Computed values

rev-vdW-DF2 predicts that Ti substituting for one Cu atom at a depth of 3.6 Å in Cu(100) (remark: this method missed its lab check on pure metals) has a substitution energy (Ti taken from solid Ti, Cu returned to solid Cu) of 0.15 eV and a segregation energy (from the like site 5.4 Å deep, negative if this site is favored) of 0.08 eV.

RPBE on rescaled rev-vdW-DF2 geometries gives Al in place of one Ir atom 4.4 Å below the Al/Ir-terminated IrAl(110) surface (remark: the same calculation in rev-vdW-DF2 missed its lab check on pure metals) a substitution energy (Al taken from solid Al, Ir returned to solid Ir) of 1.80 eV.

r2SCAN+rVV10 on rescaled rev-vdW-DF2 geometries predicts that germanium incorporated at one Al lattice site 1.1 Å beneath the Al3Ti(110) surface (Al-terminated) (remark: the same calculation in rev-vdW-DF2 missed its lab check on pure metals) has a substitution energy (Ge taken from solid Ge, Al returned to solid Al) of -0.21 eV and a segregation energy (from the like site 4.0 Å deep, negative if this site is favored) of -0.01 eV.

RPBE on rescaled rev-vdW-DF2 geometries predicts that one Hf atom filling a single Al vacancy 4.1 Å beneath the Al/Co-terminated (110) facet of CoAl (remark: the same calculation in rev-vdW-DF2 missed its lab check on pure metals) has a substitution energy (Hf taken from solid Hf, Al returned to solid Al) of 0.55 eV.

rev-vdW-DF2 gives Sn in place of one Rh atom 2.2 Å below the stepped Rh(211) surface (remark: this method missed its lab check on pure metals) a substitution energy (Sn taken from solid α-Sn, Rh returned to solid Rh) of -0.75 eV and a segregation energy (from the like site 4.5 Å deep, negative if this site is favored) of -0.39 eV.

RPBE on rescaled rev-vdW-DF2 geometries gives Pt in place of one Pd atom 3.9 Å below the Pd(100) surface (remark: the same calculation in rev-vdW-DF2 missed its lab check on pure metals) a substitution energy (Pt taken from solid Pt, Pd returned to solid Pd) of -0.08 eV.

r2SCAN+rVV10 on rescaled rev-vdW-DF2 geometries gives one As atom filling a single Si vacancy 0.7 Å beneath the Si/Ti-terminated (210) facet of TiSi (axes b < c < a) (remark: the same calculation in rev-vdW-DF2 missed its lab check on pure metals) a substitution energy (As taken from gaseous AsH3 minus 3/2 H2, Si returned to solid Si) of -1.01 eV and a segregation energy (from the like site 5.0 Å deep, negative if this site is favored) of -0.58 eV.

BEEF-vdW on rescaled rev-vdW-DF2 geometries predicts that stepped Ir(211) with one Ir atom at a depth of 2.2 Å replaced by Zn (remark: the same calculation in rev-vdW-DF2 missed its lab check on pure metals) has a substitution energy (Zn taken from solid Zn, Ir returned to solid Ir) of -0.43 eV and a segregation energy (from the like site 4.6 Å deep, negative if this site is favored) of -0.51 eV.

rev-vdW-DF2 gives Mo substituting for one Ru atom at a depth of 4.2 Å in Ru/Si-terminated RuSi(110) (CsCl structure) (remark: this method missed its lab check on pure metals) a substitution energy (Mo taken from solid Mo, Ru returned to solid Ru) of 1.10 eV.

rev-vdW-DF2 predicts that Al-terminated γ-TiAl(110) with one Al atom replaced by Ga at a depth of 5.5 Å (indices in the basis of the four-atom cell's lattice vectors) (remark: this method missed its lab check on pure metals) has a substitution energy (Ga taken from gaseous GaH3 minus 3/2 H2, Al returned to solid Al) of -1.65 eV.

RPBE on rescaled rev-vdW-DF2 geometries predicts that C in place of one Si atom 5.4 Å below the Sc-terminated ScSi(010) surface (axes c < a < b) (remark: the same calculation in rev-vdW-DF2 missed its lab check on pure metals; run without spin, though it may be magnetic) has a substitution energy (C taken from gaseous CH4 minus 2 H2, Si returned to solid Si) of 3.67 eV.

RPBE on rescaled rev-vdW-DF2 geometries gives substitutional P at the Zr site 4.6 Å below the Si-terminated ZrSi2(021) surface (axes c < a < b, P relaxes off the site) (remark: the same calculation in rev-vdW-DF2 missed its lab check on pure metals; metastable, as a structure with a displaced host atom lies lower) a substitution energy (P taken from gaseous PH3 minus 3/2 H2, Zr returned to solid Zr) of 4.12 eV.

BEEF-vdW on rescaled rev-vdW-DF2 geometries gives In in place of one Ru atom 4.3 Å below the Al-terminated RuAl(100) surface (remark: the same calculation in rev-vdW-DF2 missed its lab check on pure metals) a substitution energy (In taken from gaseous InH3 minus 3/2 H2, Ru returned to solid Ru) of -0.76 eV.

r2SCAN+rVV10 on rescaled rev-vdW-DF2 geometries predicts that a single substitutional Ru impurity in the surface plane of Mo(100) (remark: the same calculation in rev-vdW-DF2 missed its lab check on pure metals) has a substitution energy (Ru taken from solid Ru, Mo returned to solid Mo) of -0.31 eV and a segregation energy (from the like site 4.6 Å deep, negative if this site is favored) of -0.71 eV.

r2SCAN+rVV10 on rescaled rev-vdW-DF2 geometries predicts that one antimony atom incorporated in delta-phase Ni2Si at the silicon lattice site 3.1 Å below the (100) surface terminated by nickel (axis convention b < a < c) (remark: the same calculation in rev-vdW-DF2 missed its lab check on pure metals; the clean slab may be magnetic) has a substitution energy (Sb taken from gaseous SbH3 minus 3/2 H2, Si returned to solid Si) of 0.60 eV.

RPBE on rescaled rev-vdW-DF2 geometries gives Sc substituting for one Al atom at a depth of 4.9 Å in Al/Sc-terminated Al3Sc(111) (remark: the same calculation in rev-vdW-DF2 missed its lab check on pure metals) a substitution energy (Sc taken from solid Sc, Al returned to solid Al) of 0.75 eV.

RPBE on rescaled rev-vdW-DF2 geometries gives the Si-terminated C54-TiSi2(111) surface with one Si atom at 0.6 Å depth replaced by C (axis convention a < b < c) (remark: the same calculation in rev-vdW-DF2 missed its lab check on pure metals; the clean surface is partly reconstructed; a host atom moved far off its site) a substitution energy (C taken from gaseous CH4 minus 2 H2, Si returned to solid Si) of 2.65 eV and a segregation energy (from the like site 4.4 Å deep, negative if this site is favored) of -1.55 eV.

RPBE on r2SCAN geometries gives Mo_Zr in a-Zr41Si11N48 (averaged over sites) (remark: not checked against measurements; a learned potential made the glass) a substitution energy (against bulk Mo and bulk Zr) of 2.72 eV.

BEEF-vdW on rescaled rev-vdW-DF2 geometries gives Hf in place of one Si atom in the top plane of the Si-terminated tetragonal WSi2(112) surface (remark: the same calculation in rev-vdW-DF2 missed its lab check on pure metals) a substitution energy (Hf taken from solid Hf, Si returned to solid Si) of -0.10 eV and a segregation energy (from the like site 4.4 Å deep, negative if this site is favored) of -1.41 eV.

r2SCAN+rVV10 on rescaled rev-vdW-DF2 geometries predicts that Cl in place of one Si atom in the top plane of the Si-terminated TaSi2(10-12) surface (Cl relaxes off the site) (remark: the same calculation in rev-vdW-DF2 missed its lab check on pure metals) has a substitution energy (Cl taken from gaseous HCl minus ½ H2, Si returned to solid Si) of -0.87 eV and a segregation energy (from the like site 4.2 Å deep, negative if this site is favored) of -4.34 eV.

r2SCAN+rVV10 on rescaled rev-vdW-DF2 geometries gives Ru in place of one Si atom 4.5 Å below the Si-terminated hexagonal MoSi2(10-11) surface (remark: the same calculation in rev-vdW-DF2 missed its lab check on pure metals) a substitution energy (Ru taken from solid Ru, Si returned to solid Si) of 2.29 eV.

BEEF-vdW on rescaled rev-vdW-DF2 geometries predicts that one W atom filling a single Ni vacancy 5.0 Å beneath the Ni/Si-terminated (010) facet of NiSi (axis convention b < a < c) (remark: the same calculation in rev-vdW-DF2 missed its lab check on pure metals) has a substitution energy (W taken from solid W, Ni returned to ferromagnetic solid Ni) of 2.08 eV.

rev-vdW-DF2 predicts that tin incorporated at one Si lattice site 1.9 Å beneath the NbSi2(10-12) surface (Si-terminated) (remark: this method missed its lab check on pure metals) has a substitution energy (Sn taken from solid α-Sn, Si returned to solid Si) of 1.55 eV and a segregation energy (from the like site 4.1 Å deep, negative if this site is favored) of 0.10 eV.

RPBE on rescaled rev-vdW-DF2 geometries predicts that Si substituting for one Ru atom at a depth of 4.4 Å in Ru(10-11) (remark: the same calculation in rev-vdW-DF2 missed its lab check on pure metals) has a substitution energy (Si taken from solid Si, Ru returned to solid Ru) of -0.41 eV.